r²SCAN predicts that V3Zn (space group #65) has a wavelength at the reflectance minimum of 430 nm and a reflectance at the local minimum of the reflection spectrum of 51 %.
r²SCAN predicts that MgGaSi (space group #62) has a wavelength at the reflectance minimum of 580 nm and a reflectance at the local minimum of the reflection spectrum of 60 %.